Calculated properties

When P42/mnm GeO2(100) on Pm-3m BaZrO3(100), fit 2 is calculated with r2SCAN+rVV10 with HSE06 band edges, the valence band discontinuity ΔEv (positive if higher in the film) is -3.08 eV and the conduction band discontinuity ΔEc (positive if higher in the film) is -4.01 eV. We ran r2SCAN+rVV10 on a ThCl4(100)/Rb2S(110) junction and found that its work of separation W_sep is 0.163 J/m^2, its shortest nearest-neighbour distance across the interface is 3.17 Å and its interface dipole potential is 0.976 eV. When the β-Al0.5In0.25Ga1.25O3–β-AlInxGa1−xO3 (x = 0.25) heterointerface, coherently strained to (001)-oriented β-Al0.5In0.25Ga1.25O3 is calculated with a dielectric-dependent hybrid with spin–orbit coupling, the conduction band discontinuity ΔEc (positive if higher in the second layer) is 0.336 eV, the calculated bandgap of the first layer is 5.11 eV and the calculated bandgap of the second layer is 5.65 eV. We ran DFT (r2SCAN) on Sc4GaN3 (space group P6_3/mmc, hexagonal) and found that its magnetic moment is 0.0 μB per atom. We ran r2SCAN+rVV10 on I4/mmm In(110) on Fm-3m SrS(100) and found that its shortest nearest-neighbour distance across the interface is 2.79 Å and its interface dipole potential is 1.05 eV. When Fm-3m MgSe(100) on R-3m Bi2Te3(0001) is calculated with r2SCAN+rVV10, the work of separation W_sep is 0.316 J/m^2, the shortest nearest-neighbour distance across the interface is 3.32 Å and the interface dipole potential is 0.0514 eV. We ran HSE06 with spin–orbit coupling on the AlxGa1−xN (x = 0.1875)–AlxGa1−xN (x = 0.5) heterointerface, coherently strained to (0001)-oriented Al0.1875Ga0.8125N (remark: this method failed a lab check: barrier for holes) and found that its valence band discontinuity ΔEv (positive if higher in the first layer) is 0.238 eV. When a film of Sn(100) on rhombohedral BaTiO3(11-20) is calculated with r2SCAN+rVV10 with HSE06 band edges (remark: this method failed a lab check: a barrier's change between two metals on one substrate), the n-type Schottky barrier is 0.191 eV and the p-type Schottky barrier is 3.48 eV.